| Compound | Symmetry | observed | Theory | Remark | Result |
|---|---|---|---|---|---|
| trigonal HgBiKF6 | P-31c, No. 163 | - | DFT-r2SCAN | - | average QTAIM charge of K 0.91 e; average QTAIM charge of Bi 2.24 e; average QTAIM charge of Hg 1.32 e; average QTAIM charge of F -0.75 e |
| monoclinic MnTeSe4 | C2/m, No. 12 | - | r²SCAN+rVV10 | - | magnetisation μ_0M 0.24 T; P(E_F) 87 % |
| hexagonal Al3PdLa3Ge2 | P-62m, No. 189 | - | DFT-r2SCAN | - | abs(C_Q) for Pd 6.88 MHz; highest ν_NQR(Pd) 2.06 MHz; EFG V_zz (Al) -1.86 ×10²¹ V/m²; aluminum electric field gradient (EFG) asymmetry parameter 0.29; abs(C_Q) for Al 6.60 MHz; highest ν_NQR(Al) 1.95 MHz |
| monoclinic Pu2Br2F3 | C2/m, No. 12 | - | DFT-r2SCAN | - | effective electron mass at 7° to the c direction 12 m_0 |
| orthorhombic ordered Cs0.5Li0.5AmO2 | Cmcm, No. 63 | - | DFT-r2SCAN | - | average QTAIM charge of Cs 0.78 e; average QTAIM charge of Li 0.88 e; average QTAIM charge of Am 1.94 e; average QTAIM charge of O -1.39 e |
| LaZn3Ga2 | C2/m | - | DFT-r2SCAN | - | first-neighbor distance r(Ga–Ga) 2.47 Å; Zn–Ga nearest-neighbor distance 2.50 Å; La–Ga nearest-neighbor distance 3.15 Å |
| rhombohedral Mn2AgLiBr6 | R3, No. 146 | - | r²SCAN+U+rVV10 | - | effective density of states at the valence band edge at 300 K 1.6e+20 cm^-3; separation of the two highest valence bands in the VBM spin channel 0.00 eV; E_VBM − E_VBM(opposite spin) 0.04 eV |
| orthorhombic In2ZnPd5 | Pbam, No. 55 | - | DFT-r2SCAN | - | ε_2 at 0.5 eV excluding the intraband (Drude) term 51; ε_2 at 0.75 eV excluding the intraband (Drude) term 62; ε_2 at 1 eV excluding the intraband (Drude) term 61; ε_2 at 1.25 eV excluding the intraband (Drude) term 48; ε_2 at 1.5 eV excluding the intraband (Drude) term 35; ε_2 at 2 eV excluding the intraband (Drude) term 15 |
| Ba5B4O10F2 | C2/c | - | DFT-r2SCAN | - | elastic constant C44 27.7 GPa; elastic constant C55 32.1 GPa; elastic constant C66 22.1 GPa; elastic constant C15 1.6 GPa; elastic constant C25 0.2 GPa; elastic constant C35 7.2 GPa |
| orthorhombic CoBaSb2 | Cmcm, No. 63 | - | r²SCAN+rVV10 | - | atomic volume 26.0 Å3/atom |
| trigonal Gd2GeCl2 | P-3m1, No. 164 | - | r²SCAN+rVV10 | - | EFG V_zz (Gd) 4.52 ×10²¹ V/m²; gadolinium electric field gradient (EFG) asymmetry parameter 0.05; abs(C_Q) for Gd 139 MHz; highest ν_NQR(Gd) 69.4 MHz; EFG V_zz (Ge) -1.07 ×10²¹ V/m²; germanium electric field gradient (EFG) asymmetry parameter 0.13 |
| MgRuSn | Fdd2 | - | DFT-r2SCAN | - | ε_2 at 0.5 eV excluding the intraband (Drude) term 0.00; ε_2 at 0.75 eV excluding the intraband (Drude) term 0.36; ε_2 at 1 eV excluding the intraband (Drude) term 16; ε_2 at 1.25 eV excluding the intraband (Drude) term 40; ε_2 at 1.5 eV excluding the intraband (Drude) term 31; ε_2 at 2 eV excluding the intraband (Drude) term 21 |
| hexagonal FeV3Zr2 | P6_3/mmc, No. 194 | - | DFT-r2SCAN | - | orbital-resolved DOS at E_F for Zr 4d (eV⁻¹ per Zr atom) 0.53; orbital-resolved DOS at E_F for V 3d (eV⁻¹ per V atom) 0.91; orbital-resolved DOS at E_F for Fe 3d (eV⁻¹ per Fe atom) 0.31 |
| tetragonal Rh3MnZr4 | P4/mmm, No. 123 | - | DFT-r2SCAN | - | d(log moment)/d(log volume) 1.32; B 139 GPa |
| tetragonal Zn2Pd2La | I4/mmm, No. 139 | - | DFT-r2SCAN | - | La 5d PDOS per atom integrated over occupied states 2.2; E_F-referenced center of mass of the occupied La 5d partial DOS -2.44 eV; La 4f PDOS per atom integrated over occupied states 0.2; E_F-referenced center of mass of the occupied La 4f partial DOS -2.10 eV; Pd 4d PDOS per atom integrated over occupied states 9.4; E_F-referenced center of mass of the occupied Pd 4d partial DOS -3.32 eV |
| triclinic PtPd5Zr6 | P-1, No. 2 | - | DFT-r2SCAN | - | enthalpy of formation -0.69 eV/atom |
| monoclinic ZnCu6Mn | C2/m, No. 12 | - | DFT-r2SCAN | - | elastic constant C44 95.8 GPa; elastic constant C55 51.3 GPa; elastic constant C66 87.7 GPa; elastic constant C15 -28.5 GPa; elastic constant C25 -2.9 GPa; elastic constant C35 32.5 GPa |
| tetragonal InRh5Sc2B2 | P4/mbm, No. 127 | - | DFT-r2SCAN | - | CIE 1976 lightness 76; a* coordinate in CIELAB color space -1; CIE b* 7; CIE 1976 a,b chroma 7 |
| monoclinic Ti4K4OI12 | Cm, No. 8 | - | r²SCAN+U+rVV10 | - | energy above the convex hull 32 meV/atom; theoretical density 4.15 g/cc; formation energy with SOC -1.378 eV/atom |
| orthorhombic Ni2MgLa2 | Immm, No. 71 | - | DFT-r2SCAN | - | first-neighbor distance r(Ni–Ni) 2.47 Å; Mg–Ni nearest-neighbor distance 2.82 Å; La–Ni nearest-neighbor distance 3.02 Å |
| tetragonal Sn2RhMgSr | P4/nmm, No. 129 | - | DFT-r2SCAN | - | Rh–Sn nearest-neighbor distance 2.62 Å; Mg–Sn nearest-neighbor distance 2.96 Å; Sr–Sn nearest-neighbor distance 3.52 Å |
| tetragonal GaGe2Bi | I-42d, No. 122 | - | r²SCAN+rVV10 | - | unscreened Drude plasma frequency ħω_p 1.55 eV; lowest plasmon excitation energy 14.91 eV; fraction of incident sunlight absorbed by an opaque specimen 52 %; light transmittance τ_v of a 10 nm layer 30 %; energy width ΔE of the hyperbolic window 0.00 eV; average interband ε₂ between 800 and 2500 nm 18 |
| tetragonal Sn3La5O | I4/mcm, No. 140 | - | DFT-r2SCAN | - | bulk modulus K 49 GPa |
| LiMgPO4 | Pnma | - | DFT-r2SCAN | - | bulk modulus K 97 GPa |
| orthorhombic In6Ti5Sc | Immm, No. 71 | - | DFT-r2SCAN | - | resistivity–mean free path product along the worst axis 51.3 ×10⁻¹⁶ Ω m² |
| monoclinic PdSrGe | P2_1/c, No. 14 | - | DFT-r2SCAN | metallic, and in good metals electrons carry most of the heat | B/G 2.22; compressional wave velocity 3.66 km/s; sound velocity v_T (shear mode) 1.94 km/s; Debye-averaged speed of sound 2.17 km/s; T_D 225 K; κ_min 0.51 W/(m·K) |
| tetragonal CaO2 | I4/mmm, No. 139 | density = 3.23 g/cm³ | DFT-r2SCAN | - | theoretical density 3.33 g/cc |
| EuNiAl4Si2 | P4/mmm | - | DFT-r2SCAN | - | resistivity–mean free path product along the worst axis 30.1 ×10⁻¹⁶ Ω m²; current spin polarisation P 6 % |
| Ru4PdGa5 | P4/mmm | - | DFT-r2SCAN | - | theoretical VBM–CBM gap 0.00 eV |
| SrMgInGe2 | I-4m2 | - | DFT-r2SCAN | - | orbital-resolved DOS at E_F for Sr 4d (eV⁻¹ per Sr atom) 0.26; orbital-resolved DOS at E_F for In 5s (eV⁻¹ per In atom) 0.070; orbital-resolved DOS at E_F for In 5p (eV⁻¹ per In atom) 0.22; orbital-resolved DOS at E_F for Ge 4s (eV⁻¹ per Ge atom) 0.070; orbital-resolved DOS at E_F for Ge 4p (eV⁻¹ per Ge atom) 0.38 |
| triclinic K4Ni(N3)6·2H2O | P-1, No. 2 | - | DFT-r2SCAN | - | EFG V_zz (Ni) 0.86 ×10²¹ V/m²; nickel electric field gradient (EFG) asymmetry parameter 0.84; abs(C_Q) for Ni 3.36 MHz; highest ν_NQR(Ni) 1.87 MHz |
| monoclinic SmSO5H | P2_1/c, No. 14 | - | DFT-r2SCAN | - | shear modulus of elasticity 38.9 GPa; Young's modulus (Y) 103 GPa; Poisson's coefficient ν 0.32; theoretical density 4.91 g/cc; B 93.0 GPa; universal anisotropy index A^U 1.9 |